InGaZnO₄ in the amorphous state, Zn atom (bonded to 4 O; to 5 O without the defect; 3.48 Å from the defect) at an O vacancy holding one H (charge +1; as H on metal; the missing O was bonded to 1 In, 1 Ga and 2 Zn; nearest metals Ga at 1.9 Å, Zn at 2.3 Å, Zn at 2.4 Å, In at 2.5 Å and Zn at 3.2 Å) by r²SCAN (remark: such values missed their lab check; a learned potential made the glass) -> ⁶⁷Zn quadrupolar coupling constant C_Q 12.7 MHz, quadrupolar asymmetry parameter η_Q 0.62